First-principles data

Within LDA, RP-phase Sr2TiO4 with 2 Ca_Sr per 4 f.u. (lowest arrangement found, stress-free, space group Cmm2, the ideal Ruddlesden-Popper cell's axes a ≤ b) (remark: not checked against measurements; its symmetry isn't settled) is found to have a lattice parameter a of 3.830 Å, a b of 3.834 Å, a lattice constant c of 12.151 Å, a V per formula unit of 89.21 Å³ and a mean bridging-anion bond angle between neighbouring octahedra of 175.3 degrees.
h-BN-like AlN with 33.3% Gd substitution on the cation sublattice, layers constrained to be planar (wz (0001) in-plane lattice, ε∥ = +1%, 1 SQS, Al32Gd16N48) was studied in r2SCAN (remark: not checked against measurements), where its lattice parameter a equals 3.389 Å and its c equals 5.029 Å.
rhodium [Fm-3m] (P = 8 GPa, hydrostatic and constant) was studied in PBEsol, where its lattice parameter a equals 3.748 Å. Experimentally, Rh (fcc, Fm-3m) at ambient pressure has a = 3.8 Å (298 K).
polar orthorhombic (Pca21) Hf0.5Zr0.5O2 with Sc on 12.5% of the cation sites and compensating vacancies on 3.12% of the O sites (stress-free, one quasi-random Hf14Zr14Sc4O62 cell) was studied in r2SCAN (remark: not checked against measurements), where its lattice parameter a equals 5.235 Å, its lattice parameter b equals 5.054 Å and its c equals 5.096 Å.
Within PBEsol, Ca-substituted SrTiO3 perovskite (1 Ca replacing Ti, 1 O vacancy, 4-f.u. cell) (minimum-energy configuration among those sampled, fully optimized, Cm symmetry, a ≤ b ≤ c in pseudocubic notation) (remark: not checked against measurements; the perovskite cell is partly reconstructed) is found to have a lattice parameter a of 3.886 Å, a b of 3.900 Å, a lattice constant c of 4.178 Å, a V per formula unit of 63.29 Å³, a mean bridging-anion bond angle between neighbouring octahedra of 160.0 degrees and a largest deviation of α, β or γ from 90° of 1.8 degrees.
Within r2SCAN+rVV10, vacancy-compensated Ba-doped Pca2₁ ZrO2, Ba on 6.25% of cation sites and vacancies on 3.12% of O sites ((111) film, εxx = εyy = -2%, single SQS cell (Zr30Ba2O62)) (remark: not checked against measurements) is found to have a lattice parameter a of 5.277 Å, a lattice parameter b of 5.016 Å and a c of 5.106 Å.
lanthanum- and yttrium-doped Pca2_1 Hf0.5Zr0.5O2 with the two dopants on 3.12% and 3.12% of the cation sites respectively and 1.56% of the O sites vacant for charge compensation (zero external stress, random alloy modelled by one Hf15Zr15LaYO63 SQS) was studied in PBEsol (remark: not checked against measurements), where its lattice parameter a equals 5.259 Å, its lattice parameter b equals 5.051 Å and its c equals 5.089 Å.
wurtzite AlN carrying Zn on the cation sublattice at 8.33% site occupancy and O on the anion sublattice at 8.33% site occupancy (zero external stress, random alloy modelled by one Al44Zn4N44O4 SQS) was studied in r2SCAN+rVV10 (remark: not checked against measurements), where its lattice parameter a equals 3.112 Å and its c equals 4.991 Å.